* aqueous-phase [PtCl5(H2O)]−, octahedral, singlet: ωB97M-V/SMD//B3LYP-D4 with no outer waters Pt IAO atomic charge 1.24 e, mean IAO charge of the coordinated chlorine atoms -0.49 e, net charge on the water ligand from IAO population analysis 0.21 e, max q_IAO(H) 0.445 e
* aqueous-phase [PtCl2(OH)(H2O)]−, square planar, singlet: ωB97M-V/SMD//B3LYP-D4 with no outer waters Pt IAO atomic charge 0.69 e, mean IAO charge of the coordinated chlorine atoms -0.63 e, IAO fragment charge of the hydroxido ligand -0.60 e, net charge on the water ligand from IAO population analysis 0.17 e, max q_IAO(H) 0.442 e
* aqueous-phase [PtCl2(OH)3(H2O)]−, octahedral, singlet: ωB97M-V/SMD//B3LYP-D4 with no outer waters Pt IAO atomic charge 1.55 e, mean IAO charge of the coordinated chlorine atoms -0.59 e, net charge on the water ligand from IAO population analysis 0.19 e, average net charge per OH⁻ ligand from IAO population analysis -0.52 e, max q_IAO(H) 0.442 e
* [PtCl2(H2O)2] in water, square planar, singlet: ωB97M-V/SMD//B3LYP-D4 with no outer waters Pt IAO atomic charge 0.71 e, mean IAO charge of the coordinated chlorine atoms -0.55 e, average intrinsic atomic orbital (IAO) charge per coordinated water molecule 0.19 e, max q_IAO(H) 0.450 e
* [Pt(OH)2(H2O)2] in water, square planar, singlet: ωB97M-V/SMD//B3LYP-D4 with no outer waters Pt IAO atomic charge 0.84 e, average intrinsic atomic orbital (IAO) charge per coordinated water molecule 0.18 e, average net charge per OH⁻ ligand from IAO population analysis -0.60 e, max q_IAO(H) 0.446 e